1. CsAuTe [No. 51]: HSE06 theoretical band gap 1.8 eV
2. K2PbCl6 [Fm-3m]: HSE06 theoretical band gap 2.2 eV
3. LiAsF4 [No. 5]: HSE06 theoretical band gap 6.6 eV
4. Na2UO4 (sodium monouranate) [No. 65]: r²SCAN theoretical band gap 2.3 eV